B2NP (R3m, #160), biaxially strained by +0.75% in the (0001) plane by PET-OMAD-S (machine-learned potential) => ΔE vs. the undeformed cell 1.347 meV atom⁻¹, mean in-plane normal stress in the tension-positive convention 3.324 GPa
SiGe (P3m1, #156), ε = +3.6% along [11-20], all other strain components zero by PBE => ΔE vs. the undeformed cell 12.86 meV atom⁻¹, stress along the uniaxial loading direction (positive for tension) 4.943 GPa
Ge3Si2C7 (Cm, #8), biaxially strained by +2.4% in the (100) plane by PET-MAD-S 1.6 (machine-learned potential) => ΔE vs. the undeformed cell 14.67 meV atom⁻¹, mean in-plane normal stress in the tension-positive convention 7.809 GPa
Si5C3Ge2 (Imm2, #44), +3% uniaxial deformation along [001] by PET-MAD-S 1.6 (machine-learned potential) => ΔE vs. the undeformed cell 7.574 meV atom⁻¹, stress along the uniaxial loading direction (positive for tension) 6.123 GPa